According to rev-vdW-DF2, CoSi(100) slab with Co/Si termination and a CH<sub>3</sub> adsorbate layer (simulation cell of 1.17 nm² in the surface plane) (remark: not checked against measurements; the surface itself rearranges; at best metastable in rev-vdW-DF2) has a mean adsorption energy per adsorbate (negative if bound) (13.7 per nm²) of -1.08 eV. According to DFT-r2SCAN, N at the O position (N<sub>O</sub>) in rutile germanium oxide (space group #136) (charge state -1) has a distance from N to Ge (the 3 nearest Ge) of 1.83 Å and a stretching force constant between N and Ge (the 3 nearest Ge) of 17.1 eV/Å². At the binary-encounter-Bethe (BEB) theory on Hartree-Fock orbitals with an ωB97M-V threshold level, gaseous Rh(EtCp)(cod) (name: (1,5-cyclooctadiene)(ethylcyclopentadienyl)rhodium) (remark: not checked against measurements; Hartree-Fock's electronic state may differ from DFT's) shows a peak total electron-impact ionization cross section of 40.6 Å² and an electron energy at the peak of the ionization cross section of 75 eV. According to ωB97M-V//ωB97X-D3(BJ), the gas-phase dissociation Ir(EtCp)(cod)⁻ → Ir(cod) + EtCp⁻ (cod: 1,5-cyclooctadiene) (remark: not checked against measurements; the ion is at best metastable) has a dissociation energy at 0 K of 2.66 eV. At the rev-vdW-DF2 level, an ordered monolayer of the sulfonic acid C6H6O3S (R-SO3H → RSO3* + H*, R = phenyl, H* on a surface anion) on bare (001) surface of the monoclinic polymorph of WO<sub>3</sub> (remark: this kind of calculation missed its lab check; at one density or more, protons moved, so the layer isn't quite the equation's product) shows a packing density with the lowest energy per molecule (out of 1.84 and 3.69) of 3.69 molecules/nm². At the ωB97M-V/SMD//B3LYP-D4 level, the aqueous cleavage of the Si-O bond of Si(OH)2F-OSi(OH)3 (a cluster model of SiO2) by acetic acid (3 further explicit waters, etchant at 1 mol/L, associative path) (remark: this method missed its lab check) shows a Gibbs energy of the reactant complex relative to the separated reactants (25 °C) of 6.4 kJ/mol, a Gibbs energy of the first transition state relative to the separated reactants (Si-O forms, 25 °C) of 33.7 kJ/mol, a Gibbs energy of the first intermediate relative to the separated reactants (adduct, 25 °C) of 31.8 kJ/mol, a Gibbs energy of the second transition state relative to the separated reactants (H transfer, 25 °C) of 68.6 kJ/mol, a Gibbs energy of the second intermediate relative to the separated reactants (adduct, 25 °C) of 66.5 kJ/mol and a Gibbs energy of the third transition state relative to the separated reactants (Si-O breaks, 25 °C) of 70.9 kJ/mol. At the rev-vdW-DF2 level, the surface reaction SiCl<sub>2</sub>OC(CH<sub>3</sub>)(CHC(CH<sub>3</sub>)(O))(ads) → acac(ads) + SiCl<sub>2</sub>(ads) on MnP-type RhSi(011) with Si termination (lattice parameters b < a < c) (acac: acetylacetonate) (remark: not checked against measurements) shows a reaction energy (each species adsorbed separately) of 0.34 eV. According to CCSD(T)//ωB97X-D3(BJ), gaseous NiI2 (name: nickel diiodide) (remark: not checked against measurements) has a vertical ionization energy of 9.56 eV and an adiabatic electron affinity of 3.42 eV. At the PBEsol ΔSCF on r2SCAN+rVV10 geometries level, a C atom (bonded to 2 H and 2 C; 1.9 Å above the adsorbate-free surface's top heavy atom) of intact adsorbed butanal on Ru(0001) with a quarter monolayer of atomic oxygen adsorbed at hcp hollows in a (2×2) arrangement (coverage = 0.99/nm2) (remark: not checked against measurements) shows a core-level C 1s binding-energy shift (relative to C bonded to 2 H and 2 C in gaseous butanal, 1.50 and 1.52 Å from its heavy neighbours, after adding the adsorbate-free surface's work function) of -1.57 eV. According to DFT-r2SCAN, H interstitial in amorphous In-Zn-O (In:Zn = 1:3) (charge state -1, H forms a hydroxyl on an O with three Zn neighbours (2.03, 2.19, 2.19 Å), nearest other O 1.93 Å from H) (remark: a learned potential made the glass; this method's wavenumbers just missed their lab check) has a harmonic O-H stretch wavenumber of 3477 cm-1, a O-H bond length of 0.977 Å and a Bader charge of H of 0.58 e. According to PBE0-D3(BJ)//ωB97X-D3(BJ), the gas-phase dissociative ionization e⁻ + Sb(OMe)3 → Sb(OMe)2⁺ + OCH3 + 2 e⁻ (remark: not checked against measurements) has a thermochemical threshold energy at 0 K of 10.05 eV. At the HISS level, one added water molecule (whole or as two hydroxyls) in amorphous In-Zn oxide (In:Zn = 1:1) (at a site beside a void where it rests at charge 0 as two hydroxyls, with O bonded to Zn at 1.98 Å, Zn at 2.08 Å, In at 2.32 Å, and O bonded to Zn at 2.03 Å, Zn at 2.03 Å, In at 2.24 Å) (remark: a learned potential made the glass; not checked against measurements, and a related check on crystals missed; one site in one model; includes a lasting rearrangement of the glass) shows an energy as two hydroxyls less that as the whole molecule of -1.77 eV. According to r2SCAN ΔSCF, an O atom (neighbours Ga at 1.88 Å (which has 4 O), Ga at 1.95 Å (4 O), Ga at 2.02 Å (4 O); 1.68 Å from the defect) at an O vacancy (charge +2; the missing O was bonded to 1 In and 2 Ga; nearest metals Ga at 1.9 Å, Ga at 2.0 Å, In at 2.4 Å, Ga at 3.3 Å and Ga at 3.5 Å) in InGaZnO<sub>4</sub> in a low-density amorphous state at 4.75 g/cm³ (remark: not checked against measurements; a learned potential made the glass; without the cell's charged background, about 0.2 eV higher per unit of positive charge) has a core-level O 1s binding-energy shift (relative to its element's mean in the defect-free film) of 1.09 eV. According to DFT-r2SCAN, rhombohedral LN (LiNbO<sub>3</sub>) (space group #161) (LiNbO<sub>3</sub>-type phase, compressed in the [0001] direction under uniaxial stress conditions) (remark: past the first instability in r2SCAN) has a strain energy (at 27% compressive strain) of 550.5 meV/atom, a strain energy (at 28% compressive strain) of 589.8 meV/atom, a strain energy (at 28.5% compressive strain) of 609.6 meV/atom, a strain energy (at 29% compressive strain) of 629.7 meV/atom, a strain energy (at 29.5% compressive strain) of 649.9 meV/atom and a strain energy (at 30% compressive strain) of 670.3 meV/atom. According to DFT-r2SCAN, the Cu vacancy at the unstable stacking fault for 1/2[1-10](110) slip in cubic copper (Cu) (space group #225) (remark: not checked against measurements) has a segregation energy (on the site nearest the fault plane, negative if bound) of -0.925 eV. According to a mean-field microkinetic model on rev-vdW-DF2 (worse than guessing on published processes), thermal ALD of RuSi on Ru/Si-terminated CsCl-type RuSi(110) from RuH2(PF3)4, then Si3H8 (doses: 10 Pa for 2 s then 100 Pa for 10 s, with 5 s purges) (remark: this model missed its lab check; growth from the precursor alone may be false; no growth of RuSi; that may be false, as this functional puts deposition too far uphill) has a net Ru growth per cycle (100 °C) of 0.0095 atoms/nm² and a net Si growth per cycle (100 °C) of 0.014 atoms/nm². According to DFT-r2SCAN, a Ga atom (with a share of the trapped electrons; neighbours O at 1.85, 1.93 and 1.94 Å; nearest metal In at 2.71 Å; 1.51 Å from the defect) at an O vacancy (charge 0; the missing O was bonded to 1 In and 2 Ga; nearest metals Ga at 1.5 Å, In at 1.9 Å, Ga at 2.4 Å, Ga at 2.7 Å and Ga at 3.5 Å) in a-InGaO (In:Ga = 3:1) (remark: not checked against measurements; a learned potential made the glass; with the core hole its sign may differ) has an initial-state Ga 1s binding-energy shift (relative to its element's mean in the defect-free film) of -0.04 eV and an initial-state Ga 1s binding-energy shift (relative to the same atom without the defect) of 0.33 eV. At the ωB97X-D3(BJ) level, gaseous InO(OH)⁺ (doublet, cation of: hydroxooxoindium) shows a Hirshfeld charge on the In atom of 1.21 e, a Hirshfeld charge on the lone O on the central In of -0.13 e, a Hirshfeld charge on the hydroxo ligand of -0.09 e, a Hirshfeld spin population on the In atom of 0.03, a Hirshfeld spin population on the lone O on the central In of 0.98 and a Hirshfeld spin population on the hydroxo ligand of -0.01. According to DFT-r2SCAN, substitutional Ge on the Ga site at the (11-20) prismatic stacking fault in hexagonal gallium(III) nitride (GaN) (space group #186) (1/2[1-101] translation, in the +1 charge state) has a Bader charge of Ge (on the site nearest the fault plane) of 2.03 e, a distance from Ge to its nearest atom (on the site nearest the fault plane) of 1.861 Å, a Bader charge of Ge (far from the fault) of 2.07 e and a distance from Ge to its nearest atom (far from the fault) of 1.879 Å. According to r2SCAN ΔSCF on r2SCAN+rVV10 geometries, an O atom (in OH; bonded to H, and to 3 Mo of the surface; one of 2 alike) of reacted H2O2 (split into 2 × OH (on Mo)) on clean Mo(110) (coverage = 0.89/nm2) (remark: other products may be lower) has a core-level O 1s binding energy (from the Fermi level, calibrated to one measured line) of 532.39 eV. At the DFT-r2SCAN level, an O atom (neighbours Ga at 1.87 Å (which has 4 O), Ga at 1.88 Å (4 O), In at 2.15 Å (5 O); 1.97 Å from the defect) at an O vacancy (charge 0; the missing O was bonded to 3 In and 1 Ga; nearest metals In at 1.7 Å, In at 2.0 Å, Ga at 2.2 Å, In at 2.7 Å and Ga at 3.3 Å) in a-InGaO (In:Ga = 2:1) (remark: such values missed their lab check; a learned potential made the glass; includes a lasting rearrangement of the glass) shows a quadrupole coupling C_Q of ¹⁷O of 5.31 MHz and a field-gradient asymmetry η of 0.27. At the ωB97M-V//ωB97X-D3(BJ) level, the gas-phase dissociative ionization e⁻ + Zr(NH2)2(NMe2)2 → Zr(NH2)(NMe2)2⁺ + NH2 + 2 e⁻ (remark: not checked against measurements) shows a thermochemical threshold energy at 0 K of 9.62 eV. At the r2SCAN+rVV10 level, antipolar orthorhombic (Pbca) ZrO2 with Y on 18.8% of the cation sites and compensating vacancies on 4.69% of the O sites (stress-free, one quasi-random Zr26Y6O61 cell) (remark: the antipolar phase is strongly distorted; a more distorted form of the stress-free antipolar phase is lower) shows a shortest edge of the pseudocubic cell of 5.101 Å, a middle edge of the pseudocubic cell of 5.159 Å and a longest edge of the pseudocubic cell of 5.254 Å. According to ωB97X-D3(BJ), gas-phase ligand exchange between RuCl4 and AlH3 to form RuHCl3 and AlH2Cl (remark: a ground state's spin is unsure) has a Ru-Cl distance (reacting bond in the first reactant) of 2.16 Å, a Ru-Cl Mayer bond order (reacting bond in the first reactant) of 1.10 and a Hirshfeld charge on the Ru in the first reactant of 0.51 e.